Calculated properties

With r2SCAN+rVV10, we obtain for (SCl3)(AsF6) [P212121] an electrons per atom (filled shells, Cl 3p) of 4.9, a band centre from the valence band top (filled shells, Cl 3p) of -1.79 eV, an electrons per atom (filled shells, F 2p) of 5.6 and a band centre from the valence band top (filled shells, F 2p) of -2.30 eV.